crystal & symmetry & system & method & remark & mean electron mass [electron masses] \\
\hline
CaSc2O4 & Pnma & +4.5% uniaxial strain along [010], other dimensions held & r²SCAN & - & 1.06 \\
MgGaSiN3 & Cc & +2% biaxial strain in the (001) plane & r²SCAN & - & 0.31 \\
HgSnPb$_{3}$S$_{5}$ & R3m & - & OFR2 & doubtful & 0.20 \\
BiS$_{2}$ & C2/m & at 1 GPa & GGA-PBEsol & - & 0.32 \\